Simulation summary

* monoclinic antimony trisulfide (space group P2₁/c, #14): r²SCAN+rVV10 shear elastic modulus 14 GPa, Young's modulus (Y) 34 GPa
* G-La2Si2O7 (space group P21/c), (10-2) surface: the study of adsorption in HSE06+D4 (starting from r²SCAN's structures) energy of adsorption of OH from the D4-corrected HSE06 hybrid functional 2.25 eV
* rhombohedral Ir₂Pd₃ (space group R3̄m, #166): r2SCAN meta-GGA bulk modulus 247 GPa
* Co7ZnSi16 (space group Fm-3m), dilute Zn solute: r2SCAN meta-GGA dopant heat of solution ΔH_sol 0.79 eV, E_sol(dopant) at the solubility limit 0.79 eV, change in supercell volume induced by a single dopant atom 6.9 Å^3, solute-vacancy binding energy -0.13 eV
* tetragonal Sr₄Ti₃O₁₀ (space group I4/mmm, #139): r2SCAN meta-GGA crystallographic density Dx 5.06 g cm⁻³, E_compound − E_competing phases -1 meV atom⁻¹, cohesive energy Ec 6.33 eV atom⁻¹
* (112̄3)-oriented rhombohedral ordered CdTe₀.₂Se₀.₈ surface (space group R3m, #160): r²SCAN+rVV10 surface energy σ 0.48 J m-2
* TaNbO4 (space group P21): HSEsol net magnetic moment μ 0.00 Bohr magnetons per atom
* cubic ordered MgTe₀.₀₆₂₅S₀.₉₃₇₅ (space group I4̄3m, #217): r²SCANh average volume per atom 23.2 Å^3/atom
* As2TeSe2 (space group C2/m): r²SCAN+rVV10 shear elastic modulus 18 GPa, Young's modulus (Y) 45 GPa
* Li12Mo5O17 (space group P-1): HSE06 hybrid DFT theoretical Eg 1.08 eV
* (101)-oriented tetragonal Nb₄NiGa surface (space group P4/mcc, #124), nonmagnetic calculation: r2SCAN meta-GGA work function 4.13 eV
* orthorhombic selenium tetrafluoride (space group P2₁2₁2₁, #19): r²SCAN+rVV10 bulk modulus 13 GPa
* thortveitite (scandium disilicate) (space group C2/m, #12): a fit to the RPA's screening (on r²SCAN's bands) screening parameter μ 1.44 Å⁻¹
* LiGd2RuO6 (space group P21/c): r2SCAN meta-GGA net magnetic moment μ 0.00 Bohr magnetons per atom
* tetragonal Ag₂MgSnTe₄ (space group I4̄, #82): r²SCAN+rVV10 shear elastic modulus 13 GPa, Young's modulus (Y) 34 GPa
* NdAuSb2 (space group P4/nmm): r²SCAN+rVV10 ΔEf -0.81 eV atom⁻¹
* rhombohedral YAsO₃ (space group R3m, #160): r2SCAN meta-GGA ΔEf -2.58 eV atom⁻¹
* MnGa7Ta8F48 (space group P1): r2SCAN meta-GGA average volume per atom 16.1 Å^3/atom
* (101)-oriented tetragonal Ag₂PdF₄ surface (space group I4/mmm, #139): HSE06, as a correction to r²SCAN+rVV10 ionization potential from the HSE06 hybrid functional 7.37 eV, EA (HSE06) 4.09 eV
* (100)-oriented half-Heusler TiIrSn surface: r2SCAN meta-GGA surface energy σ 1.57 J m-2
* (0001)-oriented hexagonal Ti₂ZnN surface (space group P6₃/mmc, #194): r2SCAN meta-GGA surface energy σ 1.96 J m-2
* Sr2SnBi2 (space group Immm): r2SCAN meta-GGA net magnetic moment μ 0.00 Bohr magnetons per atom
* cubic Bi₁₂SnO₂₀ (space group I23, #197), Fe substitutional on Sn (FeSn): r²SCAN, against HSE06's band edges donor level below the CBM 2.22 eV, acceptor ionization energy 1.30 eV, distance of the deepest charge transition level from the closer band edge 1.30 eV, photon energy ħω_max at the maximum of the defect emission band 1.13 eV
* orthorhombic BiInO₄ (space group Cmmm, #65), Li interstitial defect (Liᵢ): r2SCAN meta-GGA Li–host binding energy for a single guest atom 3.41 eV, insertion voltage V_ins (one Li atom added) 3.41 V, ΔV_rel(Li_i) 9.6 Å^3, total magnetic moment of the cell with one extra Li atom relative to the pristine cell 0.00 Bohr magnetons